Simulation summary

According to transition-state theory on ωB97M-V//r2SCAN+rVV10, the reaction [C6H7N]* + HfCl4 → [C6H7N]·HfCl4 at a full inhibitor layer of aniline (bound by aniline → aniline*; 3.3 per nm²), less one molecule per cell, on amorphous HfO2 with 6.7 F per nm² (1.19 nm² cell, gas at 10 Pa) (remark: not checked against measurements; one patch of a glass that a learned potential made; the slab has a lower form; with estimated vibrations) has a log10(net TOF / s⁻¹) at 150 °C, without competing reactions of -6.3, a log10(net TOF / s⁻¹) at 250 °C, without competing reactions of -1.5 and a log10(net TOF / s⁻¹) at 350 °C, without competing reactions of -0.3.